Simulation summary

Compound & Case & Method & Remark & Solution energy (taking up HF and NH3 and giving off H2O) [eV per N] & Vacuum-level offset of the doped film minus that of the undoped film (dopant-side face relative to the opposite face) [eV] \\
\hline
free-standing HfO2 slab (parent phase: monoclinic P21/c, orientation: (-111), cation layers: 6) & bare, doped with 1 N for O and 1 F for O per 44 Å² cell, dopants in the second cation layer & r²SCAN on r²SCAN+rVV10 geometries & not checked against measurements & 1.645 & 0.09 \\